{"compound": "Ge at the Σ5 (001) twist grain boundary in fcc Rh", "system": "substituting on the most compressed Rh site, one solute atom per 0.72 nm²", "method": "r²SCAN", "remark": "this method missed its lab check", "segregation energy from a substitutional site in bulk Rh (negative if bound) [eV]": -0.01}